Simulation summary

PET-MAD-S 1.6+D3(BJ) (machine-learned potential) run on RbLaMo₂O₈ (P4/nnc, tetragonal), Ba_Rb defect, 1 out of 4 finished: ΔE_sub = -2.42 eV
DFT-PBEsol run on PbSbO₂I, (110) surface slab, ~11 Å thick, indexed on the ordered crystal's axes, outermost I replaced by Cl finished: ionization potential = 5.76 eV
DFT-r2SCAN run on Ti2MnIr2CuGa2 (P-4m2), neutral Ti-on-Cu antisite, 32-atom cell finished: mean radial displacement of the defect's first coordination shell (positive outward) = 0.006 Å, maximum host-atom displacement = 0.092 Å
DFT-r2SCAN run on 4H-SiC (P6₃mc, hexagonal), W_Si defect (site 1 of 2), 1 out of 16 finished: net spin magnetic moment per cell = 2 μB
DFT-PBEsol run on MgGa₂SiN₄(100) slab (I4̄2m, tetragonal), t_film = 11.4 Å finished: ionization potential = 5.96 eV
DFT-r2SCAN run on UCo2Ge2 (I4/mmm), Cu substituting for Co, 1 in 10 (remark: doubtful: it includes the strain energy of another functional's geometry) finished: ΔE_sub = 0.45 eV
HISS run on MgCd₂SSe₂(010) slab (Cmc2₁, orthorhombic), t_film = 3.6 Å (remark: doubtful: it includes the strain energy of another functional's geometry) finished: E_surf = 0.33 J m⁻²
DFT-PBEsol run on delta-WN (P6̄m2, hexagonal), Rh_W defect, 1 out of 18 finished: electronic density of states near the Fermi level (within about 0.4 eV) = 0.439 states/eV per atom
GW (G0W0 from PBE) run on InGaAl2P4 (Pmm2), neutral In-on-Al antisite, 64-atom cell finished: computed max. energy gap near E_F = 1.899 eV, computed E_gap (HOMO-LUMO) = 1.899 eV
r2SCAN+SOC run on Ca2Rh (I4/mcm), (101) surface, 4.6 Å film (remark: doubtful: it includes the strain energy of another functional's geometry) finished: E_surf = 0.70 J m⁻²
DFT-r2SCAN run on CaRuCoSi2 (I-4m2), (100) surface, 10.0 Å film finished: workfunction = 4.20 eV
DFT-r2SCAN run on Hf2ZrAl (P4/mmm) finished: cell parameter a = 4.339 Å, lattice constant c = 4.342 Å